Computed values

## F-terminated Si(111) (one F per surface Si atom), recoil ejection of F from the surface, kick along the outward normal to the F atom, which has 1 F-Si bond to the surface and is outermost, 1.15 nm² cell at 0 K, one trajectory after a recoil of 6.78 eV
r2SCAN molecular dynamics results
potential energy gained by the system at time 6.83 fs: 1.76 eV
potential energy gained by the system at time 15.27 fs: 3.56 eV
potential energy gained by the system at time 24.36 fs: 4.61 eV
potential energy gained by the system at time 38.66 fs: 5.49 eV
potential energy gained by the system at time 57.01 fs: 5.91 eV